Within hybrid DFT (HSE06), a Mo atom occupying a Bi lattice site in monoclinic BiSbTe3 [#10] (an ordered alloy) is found to have a nearest-neighbour Mo–Te distance, charge state 0 of 2.83 angstrom and a Δr(Mo) from the lattice site, q = 0 of 0.27 angstrom.